compound; symmetry; method; remark; excess enthalpy over a mechanical mixture of Immm Ba3Zn2Ge2 and Immm Ba3In2Ge2 [meV atom⁻¹]
Ba6ZnIn3Ge4; C2; LDA; doubtful: it includes the strain energy of another functional's geometry; 3.890